First-principles data

At the PBE+D3(BJ) level, W-site Mo (Mo_W) (site 2 of 2) in W2NbTaS8 (Pmm2) (1-in-4 replacement) (remark: doubtful) shows an average DOS within approximately ±0.4 eV of the Fermi level of 0.421 states/eV per atom.